{"compound": "Al3As2N", "space_group": "Cmc21", "method": "AM05", "remark": "doubtful: it includes the strain energy of another functional's geometry", "mixing energy relative to AlN and AlAs in the P63mc structure [meV atom⁻¹]": 138.6}